First-principles data

Within HSE06+D3, H$_3$PS$_4$ (space group Cm) is found to have a calculated direct band gap of 4.152 eV and a hole effective mass (harmonic mean over directions) of 1.774 m₀.